Within r²SCAN+rVV10, Sr16AgAu28 (P2/m) is found to have an elastic shear modulus of 21 GPa and a tensile modulus of 56 GPa.
NdSmAl2O6 (R32, #155) was studied in HSE06 (remark: 4f levels left out), where its theoretical electronic band gap equals 5.99 eV.
Within derived from the study of a defect (r²SCAN, against HSE06's band edges), and from the study of self-trapping (r²SCAN, with the carrier's self-interaction removed), Rb2TiO3 (Cmce) is found to have an energy cost of replacing a hole with a proton of -1.30 eV.
Within r2SCAN, LiMgOF (P4/mmm, #123) is found to have a D_calc of 3.03 g/cm³, a decomposition energy (negative if stable) of 308 meV/atom and a cohesive energy (E_coh) of 4.52 eV atom⁻¹.